gas-phase reaction BCl2(NEtMe) → BHCl2 + MeN=CHMe by r2SCAN-D4//PBE0-D3(BJ) (remark: not checked against measurements) => activation enthalpy at 298 K (one step) 230.9 kJ/mol
isolated slab with 8 metal-atom layers built from bulk ferroelectric Pca21 Hf0.5Zr0.5O2 in the (110) orientation, polar axis c, Hf and Zr in alternate planes, in-plane lattice relaxed, with areas as cut, bare by HSE06 on r2SCAN+rVV10 geometries (remark: not checked against measurements; the k-mesh can miss a band edge) => ionisation energy (mean of both faces) 6.62 eV, electron affinity (mean of both faces) 1.46 eV, computed band gap (counting any surface states) 5.2 eV
gas-phase dissociative ionization e⁻ + SiBr(OMe)2 → Si(OMe)2⁺ + Br + 2 e⁻ by PBE0-D3(BJ)//ωB97X-D3(BJ) (remark: not checked against measurements) => thermochemical threshold energy at 0 K 10.66 eV
amorphous 1:3:6 indium-gallium-zinc oxide, O atom (bonded to 1 In, 1 Ga and 2 Zn; 2.99 Å from the defect) at an O vacancy holding one H (charge +1; as H on metal; the missing O was bonded to 1 In, 1 Ga and 2 Zn; nearest metals Ga at 1.9 Å, Zn at 2.0 Å, Zn at 2.4 Å, In at 2.8 Å and Zn at 3.6 Å) by r²SCAN (remark: not checked against measurements; a learned potential made the glass; without the cell's charged background, about 0.2 eV higher per unit of positive charge; with the core hole its sign may differ) => initial-state O 1s binding-energy shift (relative to its element's mean in the defect-free film) 0.63 eV, initial-state O 1s binding-energy shift (relative to the same atom without the defect) 0.11 eV
intermetallic Pt2CuIn (P4/mmm) by RPBE + Boltzmann transport (remark: the same calculation in r2SCAN missed its lab check) => phonon-limited resistivity at 295 K (along a) 11.0 μΩ cm, phonon-limited resistivity at 295 K (along c) 6.39 μΩ cm, phonon-limited resistivity at 295 K (averaged over directions) 8.87 μΩ cm
elementary step CH3C(O)O* + O* → CH2C(O)O* + OH* on Ru(0001) by optB88-vdW//rev-vdW-DF2 (remark: not checked against measurements) => reaction energy (each species adsorbed separately) 0.86 eV
electron-impact ion-pair formation from gas-phase Ta(NH2) giving Ta⁺ + NH2⁻ by ωB97M-V//ωB97X-D3(BJ) (remark: not checked against measurements; an atom's spin-orbit lowering may be too small) => thermochemical threshold energy at 0 K 10.90 eV
a-Ta2O5 (4.7 OH/nm²), reaction O-H* + Ru(EtCp)(NC4H4) → O-Ru(NC4H4)* + EtCpH (Ru(EtCp)(NC4H4) = (ethylcyclopentadienyl)(pyrrolyl)ruthenium), simulation cell cross-section 1.27 nm² by r2SCAN+rVV10 (remark: one patch of a glass that a learned potential made; the slab has a lower form) => length of the new Ru-O bond in the product 2.01 Å
polar o-Hf0.5Zr0.5O2 co-doped on the cation sublattice with Gd (3.12%) and Ta (3.12%), zero stress, single Hf15Zr15GdTaO64 SQS, homogeneous polarization switching via Pbcm, O ions crossing the cation planes by r2SCAN+rVV10 (remark: 4f levels left out) => volume per cation site (at the transition state) 32.81 Å³, computed band gap (at the transition state) 4.2 eV
gaseous Zn(NHMe)2⁺, doublet, cation of: bis(methylamido)zinc by ωB97X-D3(BJ) => zero-point energy 2.901 eV
reaction in water of the OH⁻ anion with the silicon nitride model compound Si(NHSiH3)2(NH2)-NHSiH3 to break the Si–N bond, extra explicit waters: 3, etchant: 1 M, mechanism: associative by LC-ωPBE-D3(BJ)/SMD//B3LYP-D4 (remark: this method missed its lab check) => Gibbs energy of the reactant complex relative to the separated reactants (25 °C) 33.5 kJ/mol, Gibbs energy of the first transition state relative to the separated reactants (Si-O forms, 25 °C) 59.5 kJ/mol, Gibbs energy of the first intermediate relative to the separated reactants (adduct, 25 °C) 34.9 kJ/mol, Gibbs energy of the second transition state relative to the separated reactants (H transfer, 25 °C) 59.8 kJ/mol, Gibbs energy of the second intermediate relative to the separated reactants (adduct, 25 °C) 56.2 kJ/mol, Gibbs energy of the product complex relative to the separated reactants (25 °C) -19.8 kJ/mol
LiNbO3-type LiTaO3, Mo_i by r2SCAN with HSE06 band edges (remark: a lower state may be missing; a further charge may be stable) => lowest stable charge 0.00 e
(CH3)3CNH* dissociation to (CH3)3CN* + H* at the (111) surface of molybdenum by harmonic transition-state theory on r2SCAN+rVV10//rev-vdW-DF2 (remark: the same calculation in rev-vdW-DF2 missed its lab check on barriers) => log10 of the forward rate constant in s⁻¹ (200 °C) 4.3, log10 of the forward rate constant in s⁻¹ (300 °C) 5.9, log10 of the forward rate constant in s⁻¹ (400 °C) 7.1, log10 of the backward rate constant in s⁻¹ (300 °C, per site at unit coverages) 2.7
the reaction SiF3N(CH3)2* → N(CH3)2* + SiF3* on Si-terminated NbSi2(10-12) by RPBE//rev-vdW-DF2 (remark: DFT didn't follow the whole path) => energy of the transition state relative to the gas-phase reactant 1.13 eV
periodic bulk crystal of CuCl (F-43m), etch reaction CuCl(s) + CNCH3(g) → CuCl(CNCH3)(g) by r2SCAN+rVV10 => overall reaction energy per atom removed -0.08 eV
a (001) superlattice of rock-salt MgO and BeO, 5 and 1 cation planes in turn, stress-free, space group Pmc21, pseudocubic axes a ≤ b, single domain at 0 K and fixed strain by LDA (remark: not checked against measurements; functionals give different space groups; r2SCAN+rVV10 misses the rise in permittivity seen in real (Be,Mg)O films) => permittivity between fields of ±1 MV/cm (normal to the layers) 18.1, polarization induced by 1 MV/cm (normal to the layers) 1.51 μC/cm², energy density stored at 1 MV/cm (normal to the layers) 0.75 J/cm³
gas-phase dissociative electron attachment e⁻ + SiCl3(NMe2) → SiCl3⁻ + NMe2 by r2SCAN-D4//ωB97X-D3(BJ) (remark: not checked against measurements) => thermochemical threshold energy at 0 K 1.08 eV
tetragonal (P42/nmc) ZrO2 with Ce on 6.25% of the cation sites, clamped to the polar phase's (001) plane at -1% biaxial strain, in its own lowest orientation, one quasi-random Zr30Ce2O64 cell by LDA (remark: not checked against measurements) => mean optical permittivity 5.73
aqueous reaction in which the HO2⁻ anion oxidizes the germanium–silicon bond of the SiGe model cluster Ge(SiH3)F2-SiH3, with 3 extra water molecules treated explicitly, 1 mol L⁻¹ etchant, oxidation via a multistep mechanism by ωB97M-V/SMD//B3LYP-D4 (remark: this method missed its lab check; the change with temperature is unreliable; ωB97M-V's barriers for Ge and SiGe are far above those from measured etch rates) => Gibbs energy barrier at 80 °C (largest rise from the reactants or any minimum reached first, even off the path) 63.3 kJ/mol, log10 of the Eyring rate per bond in s⁻¹ (80 °C, 1 mol/L of etchant) 3.5
pristine AlN(10-10), C atom (in C2H5S; bonded to 2 H, C and S) of reacted EtSH (split into C2H5S (on Al) and H (on N)), surface concentration Γ = 1.08 nm⁻² by PBEsol ΔSCF on r2SCAN+rVV10 geometries (remark: its lab check passed, but had no case like this; other products may be lower) => core-level C 1s binding energy (from the vacuum level of the adsorbate-free surface, calibrated to one measured line) 289.87 eV
gas-phase reaction [AlH3]2 → 2 AlH3 by a collision-limit estimate on ωB97M(2)//PBE0-D3(BJ) (remark: not checked against measurements) => log10 of an upper bound on the high-pressure rate constant in s⁻¹ (200 °C) 1.3, log10 of an upper bound on the high-pressure rate constant in s⁻¹ (300 °C) 3.9, log10 of an upper bound on the high-pressure rate constant in s⁻¹ (400 °C) 5.8
clean Ge(001)-2x1, reaction BH3(g) → BH2* + H* (dissociative adsorption; BH2 goes to the B atom and H to the Ge atom) at the two atoms of one dimer (bare Ge and bare B), periodic surface cell, 2.56 nm² by r2SCAN+rVV10 => length of the new B-B bond in the product 1.65 Å, length of the new H-Ge bond in the product 1.55 Å
α-quartz SiO2 (P3221), Ge on Si's site next to a vacancy of O, charge -1, spin 1/2, about C1 symmetry, nucleus: O with 2 Si at 1.60 to 1.64 Å, 3.71 Å from the atom with the most spin by HSE06 (remark: a lower, rearranged state exists) => principal ¹⁷O hyperfine value (smallest in size) -54.5 MHz, principal ¹⁷O hyperfine value (middle in size) -55.7 MHz, principal ¹⁷O hyperfine value (largest in size) -83.3 MHz, core-polarization part of the isotropic ¹⁷O hyperfine coupling 6.38 MHz
cubic In2O3, B_i migration, path: the lowest for long-range travel, charge +3 by HSE06 (remark: a rival form or path lies close; not checked against measurements) => lowest principal value of the saddle's elastic dipole less the ground state's orientation average (positive if it expands the crystal) -10.1 eV, middle principal value of the saddle's elastic dipole less the ground state's orientation average (positive if it expands the crystal) 0.9 eV, highest principal value of the saddle's elastic dipole less the ground state's orientation average (positive if it expands the crystal) 5.6 eV
chlorotrimethylsilane on the clean Ti(0001) surface, molecularly adsorbed at 0.84 per nm² by vdW-DF2 (remark: at best metastable, as a reacted form is lower in r2SCAN+rVV10) => shortest bond from adsorbate Cl to surface Ti 2.77 Å
K2SnBi (Pbcm), r2SCAN structure, axes c < a < b by LAK (remark: without dispersion, so weakly bound layers or chains may lie too far apart) => ballistic conductance per area (across the (111) plane) 0.121 ×10¹⁵ S/m²
amorphous 4:2:3 indium-gallium-zinc oxide, Ga atom (bonded to 5 O; 3.59 Å from the defect) at an O vacancy (charge 0; the missing O was bonded to 2 In and 1 Ga; nearest metals Ga at 1.4 Å, In at 1.8 Å, In at 2.3 Å, Zn at 2.7 Å and Zn at 3.4 Å) by LAK on r2SCAN geometries (remark: such values missed their lab check; a learned potential made the glass) => quadrupole coupling C_Q of ⁷¹Ga 8.9 MHz
AbC-AbC-stacked parallel HfS2 bilayer, sites labeled bottom to top, uppercase for anions and lowercase for cations by r2SCAN+rVV10 => interlayer spacing between the facing atomic planes 3.025 Å, interlayer shear mode of rigid layers 16.3 cm-1, interlayer breathing mode of rigid layers 31.6 cm-1
gas-phase oxidative addition RhCp + CH4 → RhH(CH3)Cp by ωB97M-V on a saddle from the learned potential OrbMol-v2 (remark: not checked against measurements; DFT didn't confirm this saddle) => transition-state electronic energy relative to the separated reactants (triplet path, step 1 of 2) 255.4 kJ/mol
SiO2 film on the Si(110) substrate, mean line of the regular O atoms inside the amorphous SiO2 in a stack by PBEsol on HSE06 geometries (remark: one small model of the interface) => standard deviation over atoms of the initial-state O 1s shift 0.11 eV
amorphous 3:1:1 indium-gallium-zinc oxide, O atom (neighbours Ga at 1.89 Å (which has 4 O), Zn at 1.97 Å (3 O), Zn at 2.09 Å (5 O), In at 2.16 Å (5 O); 2.58 Å from the defect) at an O vacancy (charge +2; the missing O was bonded to 2 In and 2 Zn; nearest metals In at 2.2 Å, In at 2.3 Å, Zn at 2.4 Å, Zn at 2.8 Å and Zn at 3.0 Å) by LAK ΔSCF on r2SCAN geometries (remark: not checked against measurements; a learned potential made the glass; without the cell's charged background, about 0.2 eV higher per unit of positive charge) => core-level O 1s binding-energy shift (relative to its element's mean in the defect-free film) 1.04 eV
distorted cubic TaN(100) without adsorbates, reacted InMe3 (split into CH3In (on Ta) and 2 × CH3 (on Ta)), surface concentration Γ = 0.65 nm⁻² by r2SCAN on r2SCAN+rVV10 geometries (remark: the thin slab distorts; the surface is metastable, as it has a lower form; other products may be lower) => work function with the adsorbate 3.29 eV